{"formula": "Pd6AuAg", "sg": "P4/mmm, tetragonal", "case": "Cu_Pd center (next to 4 Ag and 8 Pd), 1 in 24", "xc": "SevenNet-l3i5 (machine-learned potential)", "ΔE_sub [eV]": -0.22}
{"formula": "RbAuF6", "sg": "R-3, rhombohedral", "case": "neutral V_F center, 24-atom cell, from the pure elements", "xc": "SevenNet-0 (machine-learned potential)", "energy of formation [eV]": 1.04}